At the LAK on r²SCAN geometries level, an O atom (bonded to 1 In, 1 Ga and 1 Zn at 1.82 to 2.08 Å) in amorphous InGaZnO4 (cooled at 3 K/ps) (defect-free, quenched sample 8) (remark: such values missed their lab check; a learned potential made the glass) shows an electric quadrupole coupling constant C_Q of the O-17 nucleus of 5.20 MHz.